Q: What does r²SCAN give for ScZn12 (I4/mmm) (r2SCAN structure)?
A: The average Fermi velocity is 10.5 ×10⁵ m/s.

Q: What does r²SCAN give for strontium copper oxide (Sr$_2$Cu$_2$O$_5$) (No. 55) (r2SCAN structure, axes c < a < b) (remark: it has a gap, or nearly one, in some functional, so may be no metal)?
A: The average Fermi velocity is 2.50 ×10⁵ m/s.

Q: What does r²SCAN + spin-orbit coupling give for AlTa$_3$C$_2$ MAX phase (r2SCAN structure)?
A: The average Fermi velocity is 3.94 ×10⁵ m/s.

Task: estimate the LAK result for Zr3Al3C5 (P63/mmc) (r2SCAN structure).
Answer: average Fermi velocity 8.28 ×10⁵ m/s